Task: estimate the harmonic transition-state theory on rev-vdW-DF2 result for the reaction RuCl(CO)3* → Ru(CO)3* + Cl* on Ru(0001) (remark: this method missed its lab check on barriers).
Answer: log10 k_fwd (s⁻¹) at 200 °C 12.2, log10 k_fwd (s⁻¹) at 300 °C 12.2, log10 k_fwd (s⁻¹) at 400 °C 12.2 and log10 of the backward rate constant in site⁻¹ s⁻¹ at 300 °C and unit coverages 10.8

Task: estimate the harmonic transition-state theory on RPBE//rev-vdW-DF2 result for the bond-breaking step MoO₂Cl₂* → MoO₂Cl* + chlorine adatom on molybdenum (110) with a preadsorbed CH₃ density of 3.6 nm⁻² (supercell area of 1.12 nm²) (remark: may be too fast, as any rise to the separated fragments isn't counted).
Answer: log10 k_fwd (s⁻¹) at 200 °C 7.7, log10 k_fwd (s⁻¹) at 300 °C 8.5, log10 k_fwd (s⁻¹) at 400 °C 9.1 and log10 of the reactive sticking coefficient at 300 °C, neglecting site blocking by the layer 0.0